DFT results

MACE-MPA-0 (machine-learned potential) gives CdB2GeO6 (R-3) a bulk modulus of 136 GPa.
SevenNet-0 (machine-learned potential) predicts that tetragonal Ni$_9$ZnBi$_2$ (P4/mmm, #123) (in the unit cell of Ni$_9$ZnSb$_2$) has a bulk modulus of 192 GPa.
MACE-MPA-0 (machine-learned potential) predicts that PtCoAl (Pnma) has a bulk modulus of 184 GPa.
MACE-MPA-0 (machine-learned potential) predicts that tetragonal Ag$_2$CuSbTe$_4$ (I$\bar{4}$2m, #121) has a bulk modulus of 37 GPa.
PET-OMat-S (machine-learned potential) gives orthorhombic FeCoPt (Pnma, #62) (in the unit cell of FeCoNi) a bulk modulus of 457 GPa.
PET-OMat-S (machine-learned potential) predicts that tetragonal TiNi$_2$Ga (P4/mmm, #123) has a bulk modulus of 150 GPa.
PET-MAD-S 1.6 (machine-learned potential) predicts that Cd2Pb2Sb3P (C2) has a bulk modulus of 41 GPa.
PET-OMat-S (machine-learned potential) gives orthorhombic NaSn$_2$Te$_3$ (Immm, #71) a bulk modulus of 32 GPa.